Calculations on monoclinic Al₅GaSbAs₅ (space group Pm) with SevenNet-l3i5 (machine-learned potential) yield a bulk elastic modulus of 61 GPa.